Calculated properties

formula  system  theory  remark  calculated pre-reaction bandgap of the thin slab with surface states [eV]  vacuum-aligned HOMO level of the starting slab [eV]  LUMO level of the slab before the etch step (E_vac = 0) [eV]
amorphous Si3N4 surface terminated with 4.3 NH2 and 4.3 NH per nm²  etch step (*N)2(*NH)SiF + HF(g) + HF(g) → (*N)2SiF2 + *NH2 + HF(g) (HF breaking the Si-N back bond (to *NH), with a second HF as the proton's relay), 1.16 nm² slab cell, reaction at the Si with starting bonds of 1.61 Å to F and 1.70, 1.78 and 1.82 Å to N, of which the 1.70 Å one is cleaved  HSE06-D3(BJ)//r2SCAN+rVV10  one patch of a glass that a learned potential made; one site of one small amorphous model; the surface is metastable, as it has a lower form  4.55  -5.40  -0.85